- CaNi3Si2 (space group C2/m): r2SCAN intraband plasma frequency 3.60 eV, rms electron group velocity at EF 3.50 ×10⁵ m/s, bulk resistivity × electron mean free path 14.4 ×10⁻¹⁶ Ω m², smallest principal plasma frequency 2.68 eV, largest principal value of ωp 4.32 eV, resistivity × MFP along the best axis 10.8 ×10⁻¹⁶ Ω m²